First-principles data

[HSE06] InGa2AlAsSb3 (space group Cm): mean electron mass = 0.05 m_e
[HLE17] orthorhombic ZnCd2Mg2Se5 (space group Imm2): mean electron mass = 0.20 m_e
[TASK] Mg2Ga2O5 (space group R3m): mean electron mass = 0.33 m_e
[r2SCAN] rhombohedral LiRb2Cs3Sb2 (space group R-3m): mean electron mass = 0.20 m_e